Simulation summary

r²SCAN gives Ti4NbN2 (No. 166) an abs(CQ) for N of 0.089 MHz and a highest nuclear quadrupole resonance frequency of nitrogen of 0.067 MHz.
r²SCAN predicts that ScHf3Ru4 (No. 47) has a shear modulus of 101 GPa, an elastic modulus of 260 GPa, a Poisson's ratio (μ) of 0.28, a crystal density of 12.2 g cm⁻³, a bulk modulus of 197 GPa and a universal anisotropy index A^U of 0.35.
HSE gives Sc(NH3)Cl3 (No. 2) a computed bandgap of 5.29 eV.
r2SCAN+rVV10 shifted to the HSE06 gap predicts that RbK2AgBr4 (No. 63) has a long-wavelength index of refraction of 1.69, a high-frequency dielectric constant of 2.87, a refractive index at a wavelength of 589 nm of 1.72, a birefringence Δn at long wavelengths of 0.022, a birefringence at 589 nm of 0.026 and an Abbe's number of 31.